With r2SCAN, we obtain for orthorhombic Gd<sub>3</sub>O<sub>7</sub>Sb (Cmcm) an ω<sub>max</sub> of 770 1/cm, a mean vibrational frequency of 324 1/cm, a first-moment Debye temperature of 622 K, a width of the largest phonon bandgap of 7 1/cm, a zero-point vibrational energy (ZPVE) of 60.3 meV/atom and a specific heat c<sub>v</sub> at 298 K of 0.309 J g⁻¹ K⁻¹.

With r2SCAN+rVV10, we obtain for cubic silver chromium telluride AgCr<sub>2</sub>Te<sub>4</sub> (Fd-3m) an ω<sub>max</sub> of 243 1/cm, a mean vibrational frequency of 135 1/cm, a first-moment Debye temperature of 258 K, a width of the largest phonon bandgap of 42 1/cm, a zero-point vibrational energy (ZPVE) of 25.0 meV/atom and a specific heat c<sub>v</sub> at 298 K of 0.232 J g⁻¹ K⁻¹.